Within DFT-r2SCAN, Y4ZnPdAu2Al8 (Cm) is found to have a V/N of 19.1 Å³ per atom.
Within DFT-r2SCAN, a neutral N vacancy (next to 5 Sc and 1 Y) in Y2Sc4InN7 (C2/m) (42-atom cell, from the pure elements) is found to have a formation energy E_f of 3.99 eV.
Within EAM (force field), Co₄Ni₂Pt₃Cu (Cm, no. 8) is found to have an incompressibility of 196 GPa.
A (001) slab of Al (aluminum) (P4₁32, no. 213) (5.2 Å film) was studied in DFT-PBEsol, where its vacuum work function equals 4.33 eV. In the lab, Al (fcc, Fm-3m) shows a work function of 4.41 eV ((001) face).
Ga₂In₃BAsSb₅ (Pmm2, no. 25) was studied in DFT-r2SCAN, where its mean interatomic distance between indium and its 4 nearest neighbouring atoms equals 2.768 Å.
Within DFT-HSE06, Ga₅PSb₄(100) surface (Imm2, no. 44) (6.3 Å film) is found to have a calculated energy gap of 0.64 eV.
The point defect P(N) (site 3 of 6) in ZrTiN₂ (P4mm, no. 99) (1 in 24) was studied in DFT-r2SCAN, where its electronic DOS in a window of about ±0.4 eV centered on the Fermi energy equals 0.402 states/eV per atom.
The (110) surface of TiNb (P4/nmm) (9.2 Å film) was studied in DFT-PBEsol, where its vacuum work function equals 4.61 eV.